DFT results

formula  symmetry  system  theory  remark  result  observed
SiC  P3m1, no. 156  (112̄0)-plane biaxial strain: +2%, cell clamped out of plane  MGGAC  -  reciprocal of the direction-averaged inverse hole effective mass 0.599 mₑ  unstrained SiC (alpha, wurtzite, P63mc): hole mass = 1 m_e (300 K)
GeSi₅  P2/c, no. 13  (001)-plane biaxial strain: +3%, cell clamped out of plane  MS2  -  reciprocal of the direction-averaged inverse hole effective mass 0.230 mₑ; strain energy 24.41 meV per atom; mean in-plane normal stress in the tension-positive convention 6.066 GPa  -
Mg₂ZnO₃  P2₁/m, no. 11  -  r2SCAN+rVV10  -  reciprocal of the direction-averaged inverse hole effective mass 1.375 mₑ  -
SbNO  I2₁2₁2₁, no. 24  -  r2SCAN-L  -  reciprocal of the direction-averaged inverse hole effective mass 2.819 mₑ  -
Ge₂ZrSnO₆  P4/mmm, no. 123  -  LDA  -  reciprocal of the direction-averaged inverse hole effective mass 1.521 mₑ  -
C₅OsSe₅  C2/c, no. 15  using the C₅FeSe₅ cell parameters  rVV10  -  reciprocal of the direction-averaged inverse hole effective mass 1.127 mₑ  -
Li₃TaSe₄  I4̄2m, no. 121  -  r2SCAN  -  reciprocal of the direction-averaged inverse hole effective mass 1.401 mₑ  -
C₁₈H₁₀Cl₂Bi₂  P2₁/c, no. 14  -  rVV10  doubtful  reciprocal of the direction-averaged inverse hole effective mass 2.014 mₑ  -
ordered PbS₀.₆₂₅Se₀.₃₇₅  Cm, no. 8  Cm ordering, 42% unlike pairs  r2SCAN  doubtful  reciprocal of the direction-averaged inverse hole effective mass 0.147 mₑ  -
Ca₄N₂Se  Cmcm, no. 63  -  r2SCAN  -  reciprocal of the direction-averaged inverse hole effective mass 1.198 mₑ  -
C₄H₁₂F₄O₂Se₂Sn₂  P1̄, no. 2  -1.2% axial strain in the [100] direction  r2SCAN+D3(BJ)-ATM  -  reciprocal of the direction-averaged inverse hole effective mass 2.401 mₑ  -
C₂N₂Te₃  Pnma, no. 62  (100)-plane biaxial strain: +3.6%, cell clamped out of plane  rVV10  doubtful  reciprocal of the direction-averaged inverse hole effective mass 1.642 mₑ  -
BaLi₄Se₃  Cmcm, no. 63  -  optPBE-vdW  -  reciprocal of the direction-averaged inverse hole effective mass 0.710 mₑ  -
TaNb₂VO₁₀  Cm, no. 8  under 8 GPa  r2SCAN  -  reciprocal of the direction-averaged inverse hole effective mass 1.759 mₑ  -
AgC₂N₃  Pnma, no. 62  biaxially strained by -3% in the (001) plane  PBEsol  doubtful  reciprocal of the direction-averaged inverse hole effective mass 1.365 mₑ  -
KHSO3  P-1  on the lattice of KHSeO3  r2SCAN  doubtful  reciprocal of the direction-averaged inverse hole effective mass 4.173 mₑ  -
BeAs2  C2/c  -1.6% biaxial strain in the (001) plane  PBEsol  doubtful: the gap is so narrow that the bands may be inverted  reciprocal of the direction-averaged inverse hole effective mass 0.170 mₑ  -
BeMg4Te5  I-4  -  LDA  -  reciprocal of the direction-averaged inverse hole effective mass 0.353 mₑ  -
PdTeO3  P21/m  -  r2SCAN  -  reciprocal of the direction-averaged inverse hole effective mass 1.531 mₑ; median optical transition energy 5.306 eV  -
NaCd₂GaO₄  I4̄2m, no. 121  -  PBEsol  -  reciprocal of the direction-averaged inverse hole effective mass 0.584 mₑ; Voigt–Reuss–Hill shear modulus 20.93 GPa; Hill Young's modulus EH 57.86 GPa; C11 132.0 GPa; C12 78.27 GPa  -
ZrGeO4  I41/a  +2.25% shear strain between [100] and [001]  mBJ  doubtful  reciprocal of the direction-averaged inverse hole effective mass 1.732 mₑ  -
PbSr₄O₅  C2/m, no. 12  using the BaSr₄O₅ cell parameters  r2SCAN  doubtful  reciprocal of the direction-averaged inverse hole effective mass 4.169 mₑ  -
AgCuBi₂O₂Se₂  P4̄m2, no. 115  -  PBEsol  doubtful: the gap is so narrow that the bands may be inverted  reciprocal of the direction-averaged inverse hole effective mass 0.401 mₑ  -
CsCuF6  R-3  +1.5% biaxial strain in the (10-10) plane  PBEsol  doubtful  reciprocal of the direction-averaged inverse hole effective mass 8.681 mₑ  -